Simulation summary

| crystal | space group | method | theoretical density [g/cc] | decomposition energy (negative if stable) [meV/atom] | cohesive energy (E_coh) [eV per atom] |
|---|---|---|---|---|---|
| orthorhombic Ta3AlO8 | No. 65 | r2SCAN | 8.80 | 38 | 7.19 |